Calculated properties

gallium zinc oxide (amorphous, 1 Ga per 2 Zn), Zn atom (neighbours O at 1.90, 1.91, 2.04 and 2.06 Å; nearest metal Zn at 2.65 Å; 3.97 Å from the defect) at an O vacancy holding one H (charge 0; as H on metal; the missing O was bonded to 2 Ga and 2 Zn; nearest metals Ga at 1.8 Å, Zn at 2.6 Å, Zn at 2.8 Å, Zn at 3.3 Å and Ga at 3.4 Å) / HSE06 on r²SCAN geometries (remark: a learned potential made the glass; this form is never the stable one in HSE06) / l = 0 component of the spin population in the atom's PAW augmentation sphere: 0.001 electrons / p component of the local spin magnetization in the PAW sphere: 0.001 electrons / on-site d spin population (PAW sphere): 0.001 electrons
gas-phase ion-pair formation e⁻ + PH(NMe2) → P(NMe2)⁺ + H⁻ + e⁻ / ωB97M-V//ωB97X-D3(BJ) (remark: not checked against measurements) / thermochemical threshold Eth(0 K): 9.21 eV
clean surface of InGaZnO4 in the amorphous phase, reacted H2O (split into OH (on Ga and In) and H (on O)), adsorbed at an areal density of 0.86/nm² / r²SCAN on r²SCAN+rVV10 geometries (remark: one small patch, and a learned potential made the glass; other products may be lower) / adsorbate-induced VL shift vs. the surface before adsorption: -0.70 eV
amorphous Al2O3 with 7.2×10¹⁴ OH/cm², MoCl5 adsorbed on a full inhibitor layer of benzenethiol (bound by PhSH + OH* → C6H5S* + H2O; 2.7 per nm²), less one molecule per cell,, 1.11 nm² surface unit cell / r²SCAN+rVV10 (remark: one patch of a glass that a learned potential made; the slab has a lower form) / shortest distance from the molecule's Cl to the surface's H: 2.20 angstrom / smallest separation between an Mo atom of the molecule and an S atom of an inhibitor: 2.60 angstrom / Mo height of the precursor above the pristine layer's top heavy atom: -1.4 angstrom / Bader charge of the adsorbate: -0.35 e
alpha-gallium mononitride, boron-for-nitrogen substitution / r²SCAN with HSE06 band edges (remark: a further charge may be stable) / highest stable charge state: 4 e / minimum stable charge q_min: -2 e
the Σ5 (430)/(100)[001] asymmetric tilt grain boundary in bcc Nb / RPBE (remark: the same calculation in r2SCAN missed its lab check; may depend on the cell's size) / γGB: 1.224 J/m2
polar Pca2₁ phase of Hf0.5Zr0.5O2 with 6.25 cat.% Al and compensating vacancies on 1.56% of O sites, on a (001) polar-phase template at +2% epitaxial strain, in its own energetically favored orientation, one Hf15Zr15Al2O63 quasirandom configuration / LDA (remark: not checked against measurements) / energy relative to the polar o-phase (Pca2_1) film: -11.9 meV per formula unit
H-terminated Si(100)-(2×1) (one H per dimer atom), N atom (in C4H13N2Si; bonded to 2 C and Si; one of 2 alike) of the adsorbed product of the step Si-H* + SiH(NMe2)3 → Si-SiH(NMe2)2* + HNMe2, adsorbed at an areal density of 0.85/nm² / r²SCAN ΔSCF on r²SCAN+rVV10 geometries (remark: its lab check passed, but had no case like this; the product may have lower forms) / BE(N 1s) relative to E_vac of the surface prior to adsorption (single-line experimental calibration): 402.90 eV
Sn2AgLi2 (I41/amd), after r2SCAN structural relaxation / r²SCAN + Boltzmann transport with a constant mean free path (remark: not checked against measurements) / transverse orbital magnetoresistance Δρ/ρ at Bλ = 100 T nm (averaged over three axes): 1.9 % / transverse orbital magnetoresistance Δρ/ρ at Bλ = 1000 T nm (averaged over three axes): 47 % / orbital Δρ/ρ (B ∥ I, three-axis average, Bℓ = 100 T nm): 0.72 % / orbital Δρ/ρ (B ∥ I, three-axis average, Bℓ = 1000 T nm): 11 %
gas-phase reaction GeBr4 + H2O → GeBr3(OH) + HBr / r²SCAN-D4//PBE0-D3(BJ) (remark: not checked against measurements; the barrier from the reactants' complex may be much higher) / one-step enthalpic barrier at 298 K, measured from the isolated reactants: 83.1 kJ/mol
monoclinic gallium sesquioxide, complex formed by an aluminum-for-gallium substitution and a missing gallium atom, charge -1, spin 1, on the Ga site with 4 O at a mean 1.84 Å and the Ga site with 4 O at a mean 1.84 Å, about C2h symmetry, nucleus: O with 4 Ga at 1.88 to 2.10 Å, 2.73 Å from the atom with the most spin, mean of 4 alike / HSE06 / ¹⁷O isotropic hyperfine coupling constant: -2.30 MHz / A_dip(¹⁷O) (A∥ = A_iso + 2A_dip): -2.42 MHz / ¹⁷O quadrupole coupling constant: -2.28 MHz / ηQ: 0.41 / integrated spin magnetization in the atom's Voronoi volume: 0.025 electrons / local s-channel spin population (PAW-sphere projection): 0.001 electrons
gas-phase dissociative electron attachment e⁻ + GaH2(OSiMe3) → GaH(OSiMe3) + H⁻ / CCSD(T)//ωB97X-D3(BJ) (remark: not checked against measurements) / thermochemical threshold Eth(0 K): 2.65 eV
reaction of H3PO4 with Ti(OH)2F–OTi(OH)3 (model compound for TiO2) that cleaves the Ti–O linkage in aqueous solution, microsolvated by 3 extra waters, 1 mol/L etchant, metal binds the entering ligand first / LC-ωPBE-D3(BJ)/SMD//B3LYP-D4 (remark: this method missed its lab check; includes the metal's uptake of water; the metal may hold too few waters; forms with a further bridge, which can be much lower, were left out) / ΔG of the reactant complex vs. separated reactants (25 °C): 4.8 kJ/mol / Gibbs free energy of the first transition state (Ti-O bond formation) relative to the separated reactants at 25 °C: 7.3 kJ/mol / relative Gibbs energy of intermediate 1 (bond intact, new group other than H2O on the metal center, 25 °C, separated reactants = 0): -27.0 kJ/mol / relative Gibbs energy of TS2 (hydrogen transfer, 25 °C, separated reactants as zero): -6.7 kJ/mol / Gibbs energy of the 2nd intermediate with respect to the infinitely separated reactants at 25 °C (bond retained, new group other than water coordinated to the metal): -19.4 kJ/mol / relative Gibbs energy of the post-reaction complex (25 °C, separated reactants as zero): 4.9 kJ/mol
ligand-exchange pathway from AlH(CH3)2 + Si2H6 to AlH2(CH3) + CH3SiH2SiH3 in the gas phase / transition-state theory with Eckart tunneling on CCSD(T)//ωB97X-D3(BJ) (remark: not checked against measurements) / log10(k∞/cm³ molecule⁻¹ s⁻¹) at 100 °C: -28.6 / log10(k∞/cm³ molecule⁻¹ s⁻¹) at 200 °C: -25.7 / log10(k∞/cm³ molecule⁻¹ s⁻¹) at 300 °C: -23.8 / log10(k∞/cm³ molecule⁻¹ s⁻¹) at 400 °C: -22.4
alpha-quartz silicon(IV) oxide, copper-for-silicon substitution, spin-polarized, total moment 3 μB at charge state 0 and 2 μB at charge state -1 / HISS (remark: this method missed its lab check) / acceptor ionization energy (0/-): 2.26 eV / (0/-) acceptor level below the conduction band: 6.71 eV
a shorted capacitor of polar (Pca21) Hf0.5Zr0.5O2 (001) between W(110) electrodes, 10 cation planes thick, ordered alloy, bcc W strained to fit the film, abrupt single-domain model, polarization counted from cubic fluorite, at the interface that the polarization points toward / r²SCAN+rVV10 (remark: not checked against measurements) / distance along the interface normal from the film's last cations to the 1st electrode layer: 2.56 angstrom / interface-plane rumpling on the electrode side: 0.32 angstrom / electrode Bader charge (half nearest the interface): -0.05 e/nm² / average Bader charge of the film's outermost O atoms: -1.26 e / height of the film's outermost O atom relative to its last cation plane: 0.91 angstrom